First-principles data

Task: estimate the hybrid DFT (HSE06) result for the (110) surface of Ta2O5 in Cmmm (11.1 Å film).
Answer: ionisation energy 7.59 eV

Q: What does MACE-MPA-0 (machine-learned potential) give for PtZnZr$_4$ in C2/m?
A: The compression modulus is 131 GPa.

Q: What does DFT (r2SCAN) give for a neutral Mg vacancy (site 1 of 2) in Mg5ZnO6 in P31m (36-atom cell, from the pure elements)?
A: The formation enthalpy is 9.31 eV.

Q: What does DFT-PBE give for Ta2CSe in P-6m2?
A: The compression modulus is 218 GPa.

Q: What does DFT (LDA) give for a sheet of S$_3$Sb$_4$Se$_3$ in Pmn2$_1$ (2-layer)?
A: The electron band mass is 0.23 mₑ.

Q: What does PET-OMAD-S (machine-learned potential) give for Y2ScInN4 in R-3m?
A: The compression modulus is 168 GPa.

Q: What does hybrid DFT (HSE06) give for CdHgSe$_2$(11-20) surface in P3m1 (4.4 Å slab)?
A: The calculated minimum direct band gap is 2.534 eV.

Q: What does DFT-PBE give for CoNiSi$_2$(010) surface in Pmc2$_1$ (17.5 Å slab)?
A: The average nearest-neighbor distance is 2.264 Å, the slab thickness between the outermost nuclei is 16.50 Å and the minimum interatomic distance is 2.213 Å.